{"formula": "addition channel of the gas-phase MoO₂Br₂ + HCHO reaction leading to Mo(HCOO)(OH)Br₂", "xc": "ωB97X-D3(BJ)", "transition-state entropy at 298 K and 1 bar (relative to the separated reactants, triplet path, step 1 of 2) [J/(mol K)]": -146.5, "zero-point contribution to the transition-state enthalpy (relative to the separated reactants, triplet path, step 1 of 2) [kJ/mol]": 4.7}
{"formula": "silanol-terminated SiO₂ (α-cristobalite, (101) face) with 4.9 single ≡Si–OH sites per nm²", "case": "O atom (in C6H20HfN3O3Sn; bonded to H and Sn; accepting an H bond from O) of the adsorbed product of the step Sn-O-H* + Hf(NMe2)4 → Sn-O-Hf(NMe2)3* + HNMe2 (earlier: SnCl4 binds at O-H and loses Cl as HCl, then H2O replaces the grafted group's Cl with OH, releasing HCl (three times)), adsorption density 0.61 nm⁻²", "xc": "r²SCAN ΔSCF on r²SCAN+rVV10 geometries", "remark": "its lab check passed, but had no case like this; the product may have lower forms", "E_B(O 1s) (adsorbate-free surface E_vac = 0, calibrated to one experimental line) [eV]": 537.70, "ΔBE(O 1s) vs. the substrate peak [eV]": -0.27, "O 1s XPS shift due to initial-state effects, measured from the substrate's own peak [eV]": 0.01, "final-state component of the O 1s CLS (referenced to the substrate line) [eV]": -0.28}
{"formula": "MgAl2Si2", "sg": "P-3m1", "case": "r2SCAN structure", "xc": "HSE06", "ρ₀λ product along a (constant mean free path approximation) [×10⁻¹⁶ Ω m²]": 107, "ρ₀λ product along c (constant mean free path approximation) [×10⁻¹⁶ Ω m²]": 72.2, "resistivity × mean free path (constant MFP, based on direction-averaged conductivity) [×10⁻¹⁶ Ω m²]": 92.1}
{"formula": "a-Si₂N₂O (NH₂: 1.7 nm⁻², OH: 3.4 nm⁻², NH: 3.4 nm⁻²)", "case": "reaction O-H* + AsH3 → O-AsH2* + H2, 1.18 nm² of surface per supercell", "xc": "r²SCAN+rVV10", "remark": "not checked against measurements; its edge-sharing tetrahedra may be unusually reactive; one patch of a glass that a learned potential made; the slab has a lower form", "final-state energy with products adsorbed, relative to reactants at infinite separation [eV]": 0.36, "reaction energy including product desorption, relative to the separated reactants [eV]": 0.40, "annealed-surface reaction energy, separated reactants to separated products [eV]": 0.29, "E_des of the gaseous product [eV]": 0.04}
{"formula": "surface reaction CH₃CH_ads → CH₃_ads + CH_ads on Al₃Ti(110), Al termination", "xc": "rev-vdW-DF2", "remark": "not checked against measurements", "energy change of the surface reaction, each species adsorbed on its own [eV]": 0.15}
{"formula": "Mn + Hf system (two neutral atoms in free space)", "case": "spin treatment: unrestricted, state: lowest found", "xc": "scalar-relativistic r²SCAN", "spin-squared expectation value ⟨S²⟩ at 0.7 Å": 0.75, "spin-squared expectation value ⟨S²⟩ at 0.8 Å": 0.75, "spin-squared expectation value ⟨S²⟩ at 0.9 Å": 0.75, "spin-squared expectation value ⟨S²⟩ at 1 Å": 0.75, "spin-squared expectation value ⟨S²⟩ at 1.1 Å": 0.75, "spin-squared expectation value ⟨S²⟩ at 1.2 Å": 0.75}
{"formula": "OH-terminated amorphous HfO₂ (6.7 OH nm⁻²)", "case": "reaction O-H* + Hf(MeCp)2Me(OMe) → O-Hf(MeCp)2Me* + MeOH (Hf(MeCp)2Me(OMe) = methoxo(methyl)bis(methylcyclopentadienyl)hafnium) at a full inhibitor layer of acetylacetone (enol) (bound by Hacac + OH* → C5H7O2* + H2O; 3.3 per nm²), 1.19 nm² of surface per supercell", "xc": "ωB97M-V//r²SCAN+rVV10", "remark": "not checked against measurements; a spectator ligand has slipped on or left its metal; a surface atom is drawn up, over an unknown barrier; one patch of a glass that a learned potential made", "final-state energy with products adsorbed, relative to reactants at infinite separation [eV]": 1.90, "reaction energy including product desorption, relative to the separated reactants [eV]": 3.01}
{"formula": "reduced-density amorphous InGaZnO₄ (ρ = 5.53 g cm⁻³)", "case": "Ga atom (bonded to 4 O; 2.39 Å from the defect) at interstitial H (charge -1; as a hydroxyl; nearest metals Ga at 2.4 Å, In at 2.6 Å, In at 2.8 Å, Ga at 2.8 Å and In at 2.8 Å)", "xc": "LAK on r²SCAN geometries", "remark": "such values missed their lab check; a learned potential made the glass; the structure isn't a minimum in HSE06; metals trap two of the electrons, and in HSE06 such forms are almost never as stable as charge +1; includes a lasting rearrangement of the glass", "gallium-71 quadrupolar coupling C_Q [MHz]": 8.1}
{"formula": "gaseous Hf(MeCp)(NMe2)2", "case": "name: bis(dimethylamido)(methylcyclopentadienyl)hafnium", "xc": "ωB97M-V without VV10//ωB97X-D3(BJ)", "remark": "not checked against measurements", "isotropic static electronic polarizability [Å^3]": 27.0}
{"formula": "In-Ga-Zn oxide (amorphous, 5:1:3 metal atomic ratio)", "case": "O atom (neighbours Ga at 1.82 Å (which has 4 O), Ga at 1.87 Å (3 O), Zn at 2.04 Å (5 O); 3.13 Å from the defect) at an O vacancy (charge 0; the missing O was bonded to 1 Ga and 2 Zn; nearest metals Ga at 1.6 Å, Zn at 1.7 Å, Zn at 1.8 Å, In at 3.0 Å and Ga at 3.4 Å), 1 eV broadening, energies calibrated against the measured ZnO peak", "xc": "r²SCAN with half a core hole", "remark": "not checked against measurements; a learned potential made the glass", "O K-edge absorption cross section at the 1st of 3 peaks [Mb]": 0.35, "maximum cross-section σ_max of O K-edge absorption peak 2 of 3 [Mb]": 1.37, "σ_peak (O K-edge XAS, peak 3 of 3) [Mb]": 0.70}
{"formula": "dipolar dissociation (DD) channel e⁻ + TiF₂(NH₂) → [NH₂]⁻ + [TiF₂]⁺ + e⁻ (gas phase)", "xc": "PBE0-D3(BJ)//ωB97X-D3(BJ)", "remark": "not checked against measurements", "thermochemical threshold at 0 K [eV]": 11.38}
{"formula": "hcp Ru(0001) / 15.9 O atoms per nm² / fcc Rh(111) junction", "case": "listed bottom to top, strain ≤ 0.3%, close-packed rows parallel", "xc": "RPBE", "remark": "the same calculation in r2SCAN missed its lab check; an idealized interface", "W_sep (weakest cleavage plane) [J m-2]": 0.34}